Computed values

We ran scalar-relativistic PBE0 on an isolated neutral Ir–Tl atom pair (lowest state found, referenced to the free atoms) (remark: not checked against measurements) and found that its V(r = 0.45 Å) is 8143.4 eV, its V(r = 0.5 Å) is 5645.6 eV, its V(r = 0.6 Å) is 2932.0 eV, its V(r = 0.7 Å) is 1640.4 eV, its V(r = 0.8 Å) is 957.9 eV and its V(r = 0.9 Å) is 578.5 eV.
When an isolated neutral Zr–Bi atom pair (lowest state found, referenced to the free atoms) is calculated with scalar-relativistic LDA (remark: not checked against measurements; lacks spin-orbit coupling, which matters here), the V(r = 1.1 Å) is 193.6 eV, the V(r = 1.2 Å) is 129.7 eV, the V(r = 1.3 Å) is 87.27 eV, the V(r = 1.4 Å) is 58.58 eV, the V(r = 1.5 Å) is 39.12 eV and the V(r = 1.6 Å) is 25.92 eV.
We ran scalar-relativistic CCSD(T) on an isolated neutral Mg–Zn atom pair (lowest state found, referenced to the free atoms) (remark: not checked against measurements) and found that its V(r = 1.1 Å) is 38.69 eV, its V(r = 1.2 Å) is 26.44 eV, its V(r = 1.3 Å) is 18.76 eV, its V(r = 1.4 Å) is 13.71 eV, its V(r = 1.5 Å) is 10.25 eV and its V(r = 1.6 Å) is 7.704 eV.
We ran scalar-relativistic ωB97M-V on an isolated neutral He–As atom pair (lowest state found, referenced to the free atoms) (remark: not checked against measurements) and found that its V(r = 0.3 Å) is 553.9 eV, its V(r = 0.35 Å) is 384.6 eV, its V(r = 0.4 Å) is 279.3 eV, its V(r = 0.45 Å) is 209.4 eV, its V(r = 0.5 Å) is 159.8 eV and its V(r = 0.6 Å) is 94.93 eV.
We ran scalar-relativistic r2SCAN on an isolated neutral Na–Xe atom pair (lowest state found, referenced to the free atoms) (remark: not checked against measurements) and found that its V(r = 1.2 Å) is 51.10 eV, its V(r = 1.3 Å) is 36.93 eV, its V(r = 1.4 Å) is 27.15 eV, its V(r = 1.5 Å) is 20.07 eV, its V(r = 1.6 Å) is 14.80 eV and its V(r = 1.8 Å) is 7.924 eV.
We ran scalar-relativistic PBE0 on an isolated neutral V–Ag atom pair (lowest state found, referenced to the free atoms) (remark: not checked against measurements) and found that its V(r = 0.6 Å) is 1005.0 eV, its V(r = 0.7 Å) is 559.3 eV, its V(r = 0.8 Å) is 325.9 eV, its V(r = 0.9 Å) is 198.7 eV, its V(r = 1 Å) is 125.0 eV and its V(r = 1.1 Å) is 80.01 eV.
We ran scalar-relativistic MP2 on an isolated neutral Na–Mo atom pair (lowest state found, referenced to the free atoms) (remark: not checked against measurements; less sure, as one determinant describes the pair poorly) and found that its V(r = 1.8 Å) is 4.339 eV, its V(r = 2 Å) is 2.054 eV, its V(r = 2.2 Å) is 0.812 eV, its V(r = 2.4 Å) is 0.121 eV and its V(r = 2.6 Å) is -0.247 eV.
When an isolated neutral Nb–Tl atom pair (lowest state found, referenced to the free atoms) is calculated with scalar-relativistic ωB97M-V (remark: not checked against measurements; lacks spin-orbit coupling, which matters here), the V(r = 1.8 Å) is 11.11 eV, the V(r = 2 Å) is 4.437 eV, the V(r = 2.2 Å) is 0.994 eV, the V(r = 2.4 Å) is -0.557 eV and the V(r = 2.6 Å) is -1.136 eV.
When an isolated pair of neutral Rh and Re atoms (lowest electronic state found, relative to the separate atoms) is calculated with scalar-relativistic ωB97M-V (remark: not checked against measurements; lacks spin-orbit coupling, which matters here), the V(r = 1.1 Å) is 140.7 eV, the V(r = 1.2 Å) is 84.42 eV, the V(r = 1.3 Å) is 49.80 eV, the V(r = 1.4 Å) is 28.61 eV, the V(r = 1.5 Å) is 15.80 eV and the V(r = 1.6 Å) is 8.193 eV.
We ran scalar-relativistic Hartree-Fock on an isolated pair of neutral Li and Al atoms (lowest electronic state found, relative to the separate atoms) (remark: not checked against measurements) and found that its V(r = 2 Å) is 0.680 eV and its V(r = 2.2 Å) is 0.040 eV.
When an isolated neutral Zn–Kr atom pair (lowest state found, referenced to the free atoms) is calculated with scalar-relativistic ωB97M-V (remark: not checked against measurements), the V(r = 3.25 Å) is 0.074 eV and the V(r = 3.5 Å) is 0.020 eV.
We ran scalar-relativistic LDA on an isolated pair of neutral Br and Rh atoms (lowest electronic state found, relative to the separate atoms) (remark: not checked against measurements; the basis may hold a barely bound electron too tightly) and found that its V(r = 0.35 Å) is 6456.8 eV and its V(r = 0.4 Å) is 4550.4 eV.
When an isolated neutral Na–Rh atom pair (lowest state found, referenced to the free atoms) is calculated with scalar-relativistic LDA (remark: not checked against measurements), the V(r = 1.8 Å) is 0.857 eV, the V(r = 2 Å) is -0.576 eV, the V(r = 2.2 Å) is -1.508 eV and the V(r = 2.4 Å) is -1.899 eV.
When an isolated pair of neutral F and S atoms (lowest electronic state found, relative to the separate atoms) is calculated with scalar-relativistic r2SCAN (remark: not checked against measurements), the V(r = 0.8 Å) is 71.55 eV, the V(r = 0.9 Å) is 37.59 eV, the V(r = 1 Å) is 18.62 eV, the V(r = 1.1 Å) is 7.983 eV, the V(r = 1.2 Å) is 2.059 eV and the V(r = 1.3 Å) is -1.169 eV.
We ran scalar-relativistic ωB97M-V on an isolated neutral Ca–Kr atom pair (lowest state found, referenced to the free atoms) (remark: not checked against measurements) and found that its V(r = 3.25 Å) is 0.197 eV, its V(r = 3.5 Å) is 0.106 eV, its V(r = 3.75 Å) is 0.048 eV and its V(r = 4 Å) is 0.014 eV.
When an isolated neutral Ge–Ir atom pair (lowest state found, referenced to the free atoms) is calculated with scalar-relativistic ωB97M-V (remark: not checked against measurements; lacks spin-orbit coupling, which matters here), the V(r = 1.6 Å) is 6.800 eV, the V(r = 1.8 Å) is -0.776 eV and the V(r = 2 Å) is -3.518 eV.
We ran scalar-relativistic r2SCAN on an isolated pair of neutral Be and Nb atoms (lowest electronic state found, relative to the separate atoms) (remark: not checked against measurements) and found that its V(r = 0.8 Å) is 85.14 eV, its V(r = 0.9 Å) is 52.87 eV, its V(r = 1 Å) is 32.77 eV, its V(r = 1.1 Å) is 20.50 eV, its V(r = 1.2 Å) is 13.16 eV and its V(r = 1.3 Å) is 8.811 eV.
We ran scalar-relativistic CCSD(T) on an isolated neutral K–V atom pair (lowest state found, referenced to the free atoms) (remark: not checked against measurements) and found that its V(r = 0.25 Å) is 5333.0 eV, its V(r = 0.3 Å) is 3500.8 eV, its V(r = 0.35 Å) is 2389.0 eV, its V(r = 0.4 Å) is 1674.4 eV, its V(r = 0.45 Å) is 1207.3 eV and its V(r = 0.5 Å) is 897.8 eV.
We ran scalar-relativistic PBE0 on an isolated neutral O–Se atom pair (lowest state found, referenced to the free atoms) (remark: not checked against measurements) and found that its V(r = 1 Å) is 34.17 eV, its V(r = 1.1 Å) is 16.37 eV, its V(r = 1.2 Å) is 6.117 eV, its V(r = 1.3 Å) is 0.392 eV, its V(r = 1.4 Å) is -2.634 eV and its V(r = 1.5 Å) is -4.057 eV.
When an isolated neutral F–Rb atom pair (lowest state found, referenced to the free atoms) is calculated with scalar-relativistic MP2 (remark: not checked against measurements), the V(r = 0.45 Å) is 938.4 eV, the V(r = 0.5 Å) is 700.0 eV, the V(r = 0.6 Å) is 409.0 eV, the V(r = 0.7 Å) is 240.1 eV, the V(r = 0.8 Å) is 140.1 eV and the V(r = 0.9 Å) is 82.67 eV.
We ran scalar-relativistic MP2 on an isolated neutral Cr–Cr atom pair (lowest state found, referenced to the free atoms) (remark: not checked against measurements) and found that its V(r = 0.6 Å) is 525.7 eV, its V(r = 0.7 Å) is 273.0 eV, its V(r = 0.8 Å) is 147.2 eV and its V(r = 0.9 Å) is 80.19 eV.
We ran scalar-relativistic ωB97M-V on an isolated neutral La–Hf atom pair (lowest state found, referenced to the free atoms) (remark: not checked against measurements) and found that its V(r = 0.4 Å) is 8573.9 eV, its V(r = 0.45 Å) is 5906.9 eV, its V(r = 0.5 Å) is 4211.7 eV, its V(r = 0.6 Å) is 2292.4 eV, its V(r = 0.7 Å) is 1304.8 eV and its V(r = 0.8 Å) is 772.5 eV.
When an isolated pair of neutral Fe and Pb atoms (lowest electronic state found, relative to the separate atoms) is calculated with scalar-relativistic r2SCAN (remark: not checked against measurements; lacks spin-orbit coupling, which matters here), the V(r = 1.6 Å) is 13.49 eV, the V(r = 1.8 Å) is 4.554 eV, the V(r = 2 Å) is 0.353 eV, the V(r = 2.2 Å) is -1.379 eV and the V(r = 2.4 Å) is -1.978 eV.
We ran scalar-relativistic r2SCAN on an isolated neutral Br–Ag atom pair (lowest state found, referenced to the free atoms) (remark: not checked against measurements) and found that its V(r = 0.7 Å) is 799.1 eV, its V(r = 0.8 Å) is 491.8 eV, its V(r = 0.9 Å) is 300.3 eV, its V(r = 1 Å) is 183.1 eV, its V(r = 1.1 Å) is 113.1 eV and its V(r = 1.2 Å) is 70.73 eV.